| Compound | Symmetry | Method | C_abs/V of a small sphere in water (400–700 nm) [μm²/μm³] | C_abs/V of a small sphere in water (700–1350 nm) [μm²/μm³] |
|---|---|---|---|---|
| hafnium zirconium carbide (Hf4ZrC4) | I4/m | r²SCAN | 16 | 6.1 |
| LaCu6Al6 intermetallic | Immm | r²SCAN | 13 | 5.0 |
| Mg2CuGa intermetallic | Cmcm | r²SCAN | 11 | 3.0 |
| Bi3Te2S | P-3m1 | r2SCAN+rVV10 | 5.9 | 1.9 |
| V5Mo4Al intermetallic | P4/mmm | r²SCAN | 11 | 3.4 |
| La2AgZn4Ga3 intermetallic | P-4m2 | r²SCAN | 16 | 5.8 |
| lithium cerium germanide (Li2Ce2Ge3) | Cmcm | r²SCAN | 12 | 4.9 |
| barium tungsten nitride (Ba2W2N5) | C2/m | r²SCAN | 6.3 | 3.0 |
| La6As5F | C2/m | r2SCAN+rVV10 | 9.8 | 12 |
| La2Fe2Al intermetallic | P4/mbm | r²SCAN | 16 | 4.4 |